DFT results

[HSE] Rb2ZnGeTe4 (space group I-42m, #121): total magnetic moment per atom = 0.0 μ_B/atom
[r²SCAN] MgAg5Hg2 (space group Pbam): total magnetic moment per atom = 0.0 μ_B/atom